At the r²SCAN + spin-orbit coupling + Boltzmann transport with a constant relaxation time level, TiIrSi (#62) (r2SCAN structure, axes b < a < c) (remark: the same calculation in r2SCAN missed its lab check on Hall coefficients for a constant mean free path; a component's sign depends on the scattering that is assumed) shows an ordinary low-field Hall coefficient RH for B ∥ a at 295 K (negative for electrons) of -0.993 ×10⁻¹⁰ m³/C, an ordinary Hall coefficient for B ∥ b and ωcτ ≪ 1 at 295 K (RH < 0 for electrons) of -1.93 ×10⁻¹⁰ m³/C, an initial slope dρ_H/dB of the ordinary Hall resistivity at 295 K for B ∥ c (negative if electron-like) of -1.64 ×10⁻¹⁰ m³/C and a low-field ordinary Hall constant at 295 K, averaged over field directions (positive if hole-like) of -1.52 ×10⁻¹⁰ m³/C.
At the LAK + Boltzmann transport with a constant relaxation time level, B2 ScRh (#221) (r2SCAN structure) (remark: the same calculation in r2SCAN missed its lab check on Hall coefficients for a constant mean free path) shows a weak-field ordinary Hall coefficient at 295 K of 4.50 ×10⁻¹⁰ m³/C.
According to r²SCAN + spin-orbit coupling + Boltzmann transport with a constant mean free path, ZrIrSi (#62) (r2SCAN structure, axes b < a < c) (remark: the same calculation in r2SCAN missed its lab check; the mean Hall coefficient's sign depends on the scattering that is assumed) has an ordinary low-field Hall coefficient RH for B ∥ a at 295 K (negative for electrons) of -0.594 ×10⁻¹⁰ m³/C, an ordinary Hall coefficient for B ∥ b and ωcτ ≪ 1 at 295 K (RH < 0 for electrons) of 1.37 ×10⁻¹⁰ m³/C, an initial slope dρ_H/dB of the ordinary Hall resistivity at 295 K for B ∥ c (negative if electron-like) of -2.46 ×10⁻¹⁰ m³/C and a low-field ordinary Hall constant at 295 K, averaged over field directions (positive if hole-like) of -0.559 ×10⁻¹⁰ m³/C.
At the r²SCAN + Boltzmann transport with a constant relaxation time level, Hf5Rh2In4 (Pbam) (r2SCAN structure, axes c < a < b) (remark: this method missed its lab check on Hall coefficients for a constant mean free path; the mean Hall coefficient's sign depends on the scattering that is assumed; may not be converged; so anisotropic that a polycrystal's value can lie far from the mean) shows an ordinary low-field Hall coefficient RH for B ∥ a at 295 K (negative for electrons) of -2.53 ×10⁻¹⁰ m³/C, an ordinary Hall coefficient for B ∥ b and ωcτ ≪ 1 at 295 K (RH < 0 for electrons) of -1.57 ×10⁻¹⁰ m³/C, an initial slope dρ_H/dB of the ordinary Hall resistivity at 295 K for B ∥ c (negative if electron-like) of 6.78 ×10⁻¹⁰ m³/C and a low-field ordinary Hall constant at 295 K, averaged over field directions (positive if hole-like) of 0.893 ×10⁻¹⁰ m³/C.